First-principles data

Pb4SeS3 (space group R-3m) | r2SCAN+rVV10 | ρ_calc: 7.75 g/cm3 | energy above the convex hull of competing phases: 4 meV/atom | cohesive energy: 3.71 eV/atom
Ag2SnSeS2 (space group Cmc2_1) | r2SCAN | magnetization M: 0.00 μ_B/atom
Hf-Pt compound Hf2Pt3 (space group I4/mmm), (112) facet | r2SCAN+rVV10 | WF: 4.21 eV
Zn7Ru(O2)8 (space group R-3) | r2SCAN | magnetization M: 0.00 μ_B/atom
Al2Te4O11 (space group P1) | HSE06 | calculated band-gap energy: 4.28 eV
UB4 (space group P4/mbm), (211) surface | r2SCAN | WF: 4.12 eV [lab value: UB4 (P4/mbm): work function = 3.38 eV (298 K)]
In2TeSe (space group Pm) | r2SCAN | magnetization M: 0.00 μ_B/atom
tetragonal indium sulfide, (001) facet | r2SCAN | surface energy σ: 0.25 J m-2